compound	symmetry	method	remark	energy of mixing from Rb2PdO2 and K2PdO2 in the Immm structure [meV/atom]
K₃RbPd₂O₄	Cm, monoclinic	HSE06	doubtful: it includes the strain energy of another functional's geometry	4.157